Relaxed structures from a DFT study of the aqueous cleavage of the Si-Si bond of SiH2(SiH3)-SiH3 (a cluster model of silicon) by F⁻; 6 further explicit waters

They can include metastable forms and fragments. Learned potentials proposed many of the starting structures.

The reactants' complex (1 F, 20 H, 6 O and 3 Si atoms, charge -1, singlet), relaxed in B3LYP-D4 in a continuum of water:
30
pbc="F F F"
Si 1.044 1.45 -2.353
Si 1.438 2.823 -0.491
Si 2.674 1.716 1.165
F 0.136 0.455 0.484
O -0.613 -0.265 2.874
O -3.045 -1.89 -0.13
O 0.776 -1.919 -0.261
O -1.182 -2.45 -2.194
O -2.332 0.8 -0.228
O -1.072 -2.752 1.685
H -0.391 1.093 -2.492
H 1.45 2.137 -3.613
H 1.838 0.197 -2.266
H 2.202 4.025 -0.948
H 0.157 3.343 0.056
H 3.959 2.435 1.415
H 1.958 1.668 2.465
H 3.037 0.337 0.753
H -1.416 0.235 3.083
H -0.316 0.081 1.988
H -2.331 1.087 -1.153
H -2.425 -2.232 0.555
H -2.862 -0.92 -0.155
H 0.6 -0.968 0.004
H -0.393 -2.292 -1.631
H -1.924 -2.298 -1.568
H 1.738 -2.014 -0.301
H -1.367 0.702 0.008
H -0.986 -1.932 2.225
H -0.352 -2.651 1.025

The products' complex (1 F, 20 H, 6 O and 3 Si atoms, charge -1, singlet), relaxed in B3LYP-D4 in a continuum of water:
30
pbc="F F F"
Si 0.206 3.237 -0.058
Si 1.3 1.182 -0.438
Si 0.889 -2.864 1.19
F 2.131 1.467 1.203
O -1.988 0.138 1.733
O 0.327 0.849 3.08
O 0.582 -1.754 -2.868
O 0.391 0.78 -1.963
O -2.204 0.376 -1.052
O -2.037 -2.282 -1.964
H -0.782 3.131 1.055
H -0.546 3.747 -1.242
H 1.162 4.312 0.338
H 0.807 -0.095 0.132
H 2.641 1.211 -1.083
H 1.622 -1.966 2.113
H 1.551 -2.868 -0.137
H 0.906 -4.244 1.74
H -1.15 0.407 2.182
H -2.039 -0.82 1.873
H 0.162 1.652 3.596
H 1.036 1.099 2.44
H 1.227 -2.198 -2.297
H -0.515 -2.413 1.052
H 0.562 -0.812 -2.545
H 0.468 1.432 -2.676
H -1.306 0.561 -1.416
H -2.085 0.327 -0.076
H -2.202 -1.381 -1.605
H -1.118 -2.213 -2.305

An intermediate (1 F, 20 H, 6 O and 3 Si atoms, charge -1, singlet), relaxed in B3LYP-D4 in a continuum of water:
30
pbc="F F F"
Si -1.198 -0.925 1.823
Si -0.982 -1.824 -0.33
Si -0.295 -4.011 0.502
F -1.504 -0.056 -1.103
O -0.652 3.61 -2.436
O -1.768 2.475 -0.213
O 0.529 1.051 -2.479
O 2.795 -1.21 0.77
O 0.475 2.646 1.407
O 2.162 1.323 -0.261
H -1.849 -1.921 2.725
H -1.961 0.346 1.955
H 0.162 -0.682 2.387
H 0.274 -1.616 -1.1
H -2.185 -2.341 -1.039
H -1.361 -4.777 1.231
H 0.856 -3.984 1.467
H 0.162 -4.954 -0.575
H -1.095 3.288 -1.607
H -0.048 4.308 -2.142
H -1.738 1.533 -0.503
H -1.016 2.55 0.422
H 0.205 1.974 -2.581
H -0.219 0.591 -2.03
H 2.204 -1.378 1.522
H 2.557 -1.894 0.124
H 0.389 2.132 2.224
H 1.117 2.134 0.845
H 1.618 1.19 -1.076
H 2.366 0.421 0.071

An intermediate (1 F, 20 H, 6 O and 3 Si atoms, charge -1, singlet), relaxed in B3LYP-D4 in a continuum of water:
30
pbc="F F F"
Si 1.669 0.408 2.979
Si 0.538 1.643 1.338
Si 2.656 -0.851 -1.073
F 1.603 2.84 0.887
O -1.22 -0.156 1.88
O -0.393 -2.37 0.58
O -0.002 -0.044 -2.892
O -1.513 2.088 -1.968
O -2.994 0.513 -0.198
O -1.894 -1.649 -1.606
H 3.063 0.901 3.154
H 1.721 -1.035 2.643
H 0.97 0.555 4.286
H 0.267 0.949 0.069
H -0.611 2.433 1.834
H 4.02 -1.445 -1.424
H 2.259 -1.961 -0.09
H 3.151 0.125 -0.006
H -1.526 -0.335 2.782
H -0.914 -1.027 1.507
H 0.541 -2.224 0.335
H -0.903 -2.183 -0.249
H 0.199 -0.121 -3.838
H 0.866 -0.256 -2.416
H -0.941 1.378 -2.347
H -2.053 2.397 -2.71
H -2.498 1.15 -0.763
H -2.424 0.366 0.588
H -2.394 -0.941 -1.136
H -1.241 -1.148 -2.146

An intermediate (1 F, 20 H, 6 O and 3 Si atoms, charge -1, singlet), relaxed in B3LYP-D4 in a continuum of water:
30
pbc="F F F"
Si 3.107 1.498 -0.131
Si 1.348 0.965 1.322
Si 1.62 -2.437 -0.829
F 2.205 0.379 2.654
O -2.355 -0.261 2.402
O -1.888 -2.155 0.481
O -0.005 -0.055 -2.43
O 0.105 1.846 -0.45
O -2.474 1.641 0.466
O -2.599 -0.367 -1.503
H 4.381 0.863 0.304
H 3.322 2.973 -0.128
H 2.836 1.086 -1.531
H 0.503 -0.208 1.04
H 0.654 2.095 1.979
H 0.793 -3.01 0.33
H 2.76 -1.905 0.039
H 2.281 -3.759 -1.22
H -1.59 -0.172 2.99
H -2.122 -1 1.782
H -0.944 -2.359 0.345
H -2.135 -1.574 -0.282
H 0.341 0.098 -3.323
H 0.529 -0.831 -2.056
H -0.829 1.876 -0.132
H 0.088 1.216 -1.212
H -3.075 2.368 0.689
H -2.458 1.037 1.254
H -2.667 0.405 -0.901
H -1.73 -0.249 -1.949
